First-principles data

Within HSE06 + SOC, InGa<sub>3</sub>N<sub>4</sub> (P3m1) is found to have an intrinsic electrical conductivity in the a direction divided by the relaxation time at 900 K of 7.1e-05 ×10¹⁸ per Ω m s and a conductivity-to-relaxation-time ratio (undoped, c direction, 900 K) of 6.9e-05 ×10¹⁸ per Ω m s.
GeAs4Te7 (P-3m1) was studied in r²SCAN + SOC (remark: The undoped crystal's own electrons and holes change the coefficient by 10 μV/K or more up to 10¹⁸ per cm³ at 300 K, up to 10¹⁹ at 600 K and up to 10²⁰ at 900 K, and the second set's often at heavier doping and lower temperature too. Those values, of which some even have their sign reversed, hang on the gap, and on giving electrons and holes the same relaxation time. r2SCAN usually makes a gap too narrow), where its intrinsic electrical conductivity in the a direction divided by the relaxation time at 600 K equals 2.0 ×10¹⁸ per Ω m s, its intrinsic electrical conductivity in the a direction divided by the relaxation time at 900 K equals 6.1 ×10¹⁸ per Ω m s, its conductivity-to-relaxation-time ratio (undoped, c direction, 300 K) equals 0.079 ×10¹⁸ per Ω m s and its conductivity-to-relaxation-time ratio (undoped, c direction, 600 K) equals 1.0 ×10¹⁸ per Ω m s.
Sb4SiTe7 (P-3m1) was studied in r²SCAN + SOC (remark: The undoped crystal's own electrons and holes change the coefficient by 10 μV/K or more up to 10¹⁸ per cm³ at 300 K, up to 10¹⁹ at 600 K and up to 10²⁰ at 900 K, and the second set's often at heavier doping and lower temperature too. Those values hang on the gap, and on giving electrons and holes the same relaxation time. r2SCAN usually makes a gap too narrow. HSE06 gives these bands a gap of 0.08 eV), where its intrinsic electrical conductivity in the a direction divided by the relaxation time at 900 K equals 7.1 ×10¹⁸ per Ω m s and its conductivity-to-relaxation-time ratio (undoped, c direction, 600 K) equals 0.90 ×10¹⁸ per Ω m s.
SiAs4Te7 (P-3m1) was studied in r²SCAN + SOC (remark: The undoped crystal's own electrons and holes change the coefficient by 10 μV/K or more up to 10¹⁹ per cm³ at 300 K, up to 10²⁰ at 600 K and up to 10²⁰ at 900 K, and the second set's often at heavier doping and lower temperature too. Those values, of which some even have their sign reversed, hang on the gap, and on giving electrons and holes the same relaxation time. r2SCAN usually makes a gap too narrow. HSE06 gives these bands a gap of 0.17 eV), where its intrinsic conductivity normalised by the relaxation time τ at 300 K equals 1.3 ×10¹⁸ per Ω m s, its intrinsic conductivity normalised by the relaxation time τ at 600 K equals 5.8 ×10¹⁸ per Ω m s and its intrinsic conductivity normalised by the relaxation time τ at 900 K equals 12 ×10¹⁸ per Ω m s.
Within r²SCAN + SOC, C<sub>8</sub>H<sub>7</sub>CuO<sub>2</sub>S (Pc) is found to have an intrinsic conductivity normalised by the relaxation time τ at 600 K of 1.6e-05 ×10¹⁸ per Ω m s and an intrinsic conductivity normalised by the relaxation time τ at 900 K of 0.0018 ×10¹⁸ per Ω m s.
Ru<sub>2</sub>Si<sub>3</sub> (Pbcn) was studied in r²SCAN + SOC (remark: The undoped crystal's own electrons and holes change the coefficient by 10 μV/K or more up to 10¹⁸ per cm³ at 900 K, and the second set's often at heavier doping and lower temperature too. Those values hang on the gap, and on giving electrons and holes the same relaxation time. HSE06 gives these bands a gap of 1.08 eV), where its intrinsic electrical conductivity in the a direction divided by the relaxation time at 300 K equals 3.4e-06 ×10¹⁸ per Ω m s, its σ<sub>b</sub>/τ (undoped, 300 K) equals 9.6e-06 ×10¹⁸ per Ω m s and its conductivity-to-relaxation-time ratio (undoped, c direction, 300 K) equals 5.9e-06 ×10¹⁸ per Ω m s.
LaYCu<sub>2</sub>O<sub>2</sub>Te<sub>2</sub> (P4mm) was studied in r²SCAN + SOC, where its intrinsic electrical conductivity in the a direction divided by the relaxation time at 600 K equals 1.9e-05 ×10¹⁸ per Ω m s and its conductivity-to-relaxation-time ratio (undoped, c direction, 600 K) equals 1.5e-05 ×10¹⁸ per Ω m s.
Within HSE06 + SOC, Ge<sub>3</sub>As<sub>2</sub>Se<sub>6</sub> (R-3m) is found to have a conductivity-to-relaxation-time ratio (undoped, c direction, 300 K) of 2.9e-05 ×10¹⁸ per Ω m s, a conductivity-to-relaxation-time ratio (undoped, c direction, 600 K) of 0.011 ×10¹⁸ per Ω m s and a conductivity-to-relaxation-time ratio (undoped, c direction, 900 K) of 0.17 ×10¹⁸ per Ω m s.
Within r²SCAN + SOC, Ba2ZnSbP (P21/m) (remark: The undoped crystal's own electrons and holes change the coefficient by 10 μV/K or more up to 10¹⁸ per cm³ at 600 K and up to 10¹⁹ at 900 K, and the second set's often at heavier doping and lower temperature too. Those values hang on the gap, and on giving electrons and holes the same relaxation time. r2SCAN usually makes a gap too narrow. HSE06 gives these bands a gap of 0.92 eV) is found to have a relaxation-time-normalized conductivity at 300 K (undoped, third-highest principal value) of 5.8e-06 ×10¹⁸ per Ω m s.
Within r²SCAN + SOC, RbNdTe2 (#166) is found to have an intrinsic conductivity normalised by the relaxation time τ at 600 K of 2.6e-05 ×10¹⁸ per Ω m s.
SrCuNb<sub>2</sub>O<sub>6</sub>F (I-4m2) was studied in HSE06 + SOC, where its intrinsic electrical conductivity in the a direction divided by the relaxation time at 600 K equals 0.00014 ×10¹⁸ per Ω m s.
Within r²SCAN + SOC, Zr<sub>2</sub>RuPtSb<sub>2</sub> (I-42d) (remark: The undoped crystal's own electrons and holes change the coefficient by 10 μV/K or more up to 10¹⁸ per cm³ at 900 K, and the second set's often at heavier doping and lower temperature too. Those values hang on the gap, and on giving electrons and holes the same relaxation time. HSE06 gives these bands a gap of 1.59 eV) is found to have a conductivity-to-relaxation-time ratio (undoped, c direction, 600 K) of 1.8e-05 ×10¹⁸ per Ω m s.
Within HSE06 + SOC, Bi<sub>2</sub>Sn<sub>5</sub>S<sub>8</sub> (P-3m1) is found to have a conductivity-to-relaxation-time ratio (undoped, c direction, 300 K) of 2.0 ×10¹⁸ per Ω m s, a conductivity-to-relaxation-time ratio (undoped, c direction, 600 K) of 2.0 ×10¹⁸ per Ω m s and a conductivity-to-relaxation-time ratio (undoped, c direction, 900 K) of 1.9 ×10¹⁸ per Ω m s.
Within r²SCAN + SOC, IrS<sub>2</sub> (Pnma) (remark: The undoped crystal's own electrons and holes change the coefficient by 10 μV/K or more up to 10¹⁸ per cm³ at 600 K and up to 10²⁰ at 900 K, and the second set's often at heavier doping and lower temperature too. Those values hang on the gap, and on giving electrons and holes the same relaxation time. r2SCAN usually makes a gap too narrow. HSE06 gives these bands a gap of 1.11 eV) is found to have a conductivity-to-relaxation-time ratio (undoped, c direction, 900 K) of 0.22 ×10¹⁸ per Ω m s.
Ba<sub>8</sub>Bi<sub>4</sub>H<sub>2</sub>O (I4/mmm) was studied in r²SCAN + SOC (remark: The undoped crystal's own electrons and holes change the coefficient by 10 μV/K or more up to 10¹⁸ per cm³ at 600 K and up to 10¹⁹ at 900 K, and the second set's often at heavier doping and lower temperature too. Those values hang on the gap, and on giving electrons and holes the same relaxation time. r2SCAN usually makes a gap too narrow), where its conductivity-to-relaxation-time ratio (undoped, c direction, 300 K) equals 7.9e-05 ×10¹⁸ per Ω m s, its conductivity-to-relaxation-time ratio (undoped, c direction, 600 K) equals 0.0036 ×10¹⁸ per Ω m s and its conductivity-to-relaxation-time ratio (undoped, c direction, 900 K) equals 0.021 ×10¹⁸ per Ω m s.
Within r²SCAN + SOC, β-HfNBr is found to have an intrinsic conductivity normalised by the relaxation time τ at 900 K of 2e-05 ×10¹⁸ per Ω m s.
TaO<sub>2</sub> (I4<sub>1</sub>/a) was studied in HSE06 + SOC, where its intrinsic electrical conductivity in the a direction divided by the relaxation time at 600 K equals 3e-05 ×10¹⁸ per Ω m s and its conductivity-to-relaxation-time ratio (undoped, c direction, 600 K) equals 3.6e-05 ×10¹⁸ per Ω m s.
ordoñezite (ZnSb<sub>2</sub>O<sub>6</sub>) was studied in r²SCAN + SOC, where its intrinsic conductivity normalised by the relaxation time τ at 900 K equals 0.00053 ×10¹⁸ per Ω m s.
AgPdRhO<sub>4</sub> (Imma) was studied in HSE06 + SOC, where its intrinsic electrical conductivity in the a direction divided by the relaxation time at 600 K equals 9e-05 ×10¹⁸ per Ω m s, its intrinsic electrical conductivity in the a direction divided by the relaxation time at 900 K equals 0.0089 ×10¹⁸ per Ω m s, its σ<sub>b</sub>/τ (undoped, 600 K) equals 8.1e-05 ×10¹⁸ per Ω m s, its σ<sub>b</sub>/τ (undoped, 900 K) equals 0.0080 ×10¹⁸ per Ω m s, its conductivity-to-relaxation-time ratio (undoped, c direction, 600 K) equals 8.3e-05 ×10¹⁸ per Ω m s and its conductivity-to-relaxation-time ratio (undoped, c direction, 900 K) equals 0.0066 ×10¹⁸ per Ω m s.
Within r²SCAN + SOC, Ag<sub>2</sub>ZnIn<sub>2</sub>S<sub>5</sub> (Cm) (remark: The undoped crystal's own electrons and holes change the coefficient by 10 μV/K or more up to 10¹⁸ per cm³ at 600 K and up to 10¹⁹ at 900 K, and the second set's often at heavier doping and lower temperature too. Those values, of which some even have their sign reversed, hang on the gap, and on giving electrons and holes the same relaxation time. r2SCAN usually makes a gap too narrow. HSE06 gives these bands a gap of 1.25 eV) is found to have a relaxation-time-normalized electrical conductivity of the undoped crystal along its most conductive axis at 300 K of 2.4e-05 ×10¹⁸ per Ω m s, a σ/τ (no doping, second principal direction, T = 300 K) of 1.6e-05 ×10¹⁸ per Ω m s and a relaxation-time-normalized conductivity at 300 K (undoped, third-highest principal value) of 1.5e-05 ×10¹⁸ per Ω m s.
Within r²SCAN + SOC, BaCa<sub>2</sub>Sb<sub>2</sub> (P-3m1) (remark: The undoped crystal's own electrons and holes change the coefficient by 10 μV/K or more up to 10¹⁸ per cm³ at 900 K, and the second set's often at heavier doping and lower temperature too. Those values hang on the gap, and on giving electrons and holes the same relaxation time. r2SCAN usually makes a gap too narrow. HSE06 gives these bands a gap of 1.62 eV) is found to have an intrinsic conductivity normalised by the relaxation time τ at 600 K of 9.6e-06 ×10¹⁸ per Ω m s.
Tl<sub>3</sub>SbS<sub>4</sub> (P-1) was studied in HSE06 + SOC, where its intrinsic conductivity normalised by the relaxation time τ at 900 K equals 6.6e-05 ×10¹⁸ per Ω m s.
AgCu(BF<sub>4</sub>)<sub>2</sub> (P-3m1) was studied in r²SCAN + SOC (remark: The undoped crystal's own electrons and holes change the coefficient by 10 μV/K or more up to 10¹⁹ per cm³ at 600 K and up to 10²⁰ at 900 K, and the second set's often at heavier doping and lower temperature too. Those values, of which some even have their sign reversed, hang on the gap, and on giving electrons and holes the same relaxation time. r2SCAN usually makes a gap too narrow. HSE06 gives these bands a gap of 3.28 eV; The holes are so heavy that they may hop rather than move in bands, which the calculation assumes), where its intrinsic electrical conductivity in the a direction divided by the relaxation time at 600 K equals 0.00064 ×10¹⁸ per Ω m s and its conductivity-to-relaxation-time ratio (undoped, c direction, 600 K) equals 0.00062 ×10¹⁸ per Ω m s.
Within HSE06 + SOC, SrYAgTe2Se (Cmcm) is found to have an intrinsic electrical conductivity in the a direction divided by the relaxation time at 600 K of 9.1e-06 ×10¹⁸ per Ω m s, a σ<sub>b</sub>/τ (undoped, 600 K) of 5.5e-06 ×10¹⁸ per Ω m s and a conductivity-to-relaxation-time ratio (undoped, c direction, 600 K) of 2.7e-06 ×10¹⁸ per Ω m s.